* Σ9 (111)/(-1-15)[1-10] asymmetric tilt grain boundary in bcc W: r²SCAN shortest W-W distance 2.50 Å
* GeCl4 + SiF2 → GeCl3SiClF2 (insertion, gas phase): CCSD(T)//ωB97X-D3(BJ) reaction enthalpy at 298 K -174.9 kJ/mol
* CoAl (Pm-3m), free-standing 0.4 nm thick (110) film, 2 atomic layers: RPBE on rescaled PBEsol geometries (remark: functionals differ widely on its moments) density of states at the Fermi level 1.22 states/(eV atom)
* TiCl4 on H-precovered Ru(0001) at one monolayer, H in fcc hollows, not dissociated, surface concentration 0.99E14 cm-2: rev-vdW-DF2 (remark: not checked against measurements) adsorption energy (negative if bound) -0.40 eV
* interstitial hydrogen in low-density amorphous InGaZnO4 (4.75 g/cm³): HSE06 (relaxed in HSE06) (remark: a learned potential made the glass; probably too shallow; only 16 of 32 sites gave a value; leaves out levels buried in the valence band) standard deviation over sites of the filled Kohn-Sham level of H (charge -1) 0.12 eV
* amorphous SiO2 with a surface OH density of 4.1 nm⁻², surface O atom (bonded to H and Si, and to Si of the adsorbate; 0.5 Å below the adsorbate-free surface's top heavy atom) beside intact adsorbed SiH2, adsorption density 0.69 nm⁻²: r2SCAN ΔSCF on r2SCAN+rVV10 geometries (remark: its lab check passed, but had no case like this; one small patch, and a learned potential made the glass; the surface is metastable, as it has a lower form; at best metastable, as a reacted form is lower) core-level O 1s binding energy (from the vacuum level of the adsorbate-free surface, calibrated to one measured line) 540.29 eV, core-level O 1s binding-energy shift (relative to the substrate's own line) 2.08 eV, initial-state part of the O 1s shift (relative to the substrate's own line) 1.74 eV, final-state (screening) part of the O 1s shift (relative to the substrate's own line) 0.34 eV
* F-43m phase of SiGe with Tl-for-Ge substitution at 6.25% of the Ge positions (doping level 1.5×10²¹ cm⁻³), neutral dopants arranged periodically in an ordered alloy, fixed undoped r2SCAN cell, without spin-orbit interaction: HSE06 on r2SCAN geometries (remark: not checked against measurements) Fermi level below the valence band edge 0.400 eV, Fermi level below the conduction band edge 1.272 eV
* hydroxylated anatase TiO2(001) at a terminal OH coverage of 4.7 nm⁻², O atom (in C9H21O6Ti; bonded to C and O; accepting an H bond from O) of the adsorbed product of the step O-Ti(OiPr)3* + O3 → O-Ti(OiPr)2(OCMe2-OOOH)* (earlier: Ti(OiPr)4 binds at O-H and loses OiPr as iPrOH), adsorption density 0.78 nm⁻²: r2SCAN on r2SCAN+rVV10 geometries (remark: the real surface's full reconstruction is left out; the product may have lower forms) Bader charge of O (ground state) -0.64 e, Bader charge of O (with the core hole, counting its charge) -0.40 e, adsorbate's gain of Bader electrons with the core hole (which overstates the charge transfer) 0.14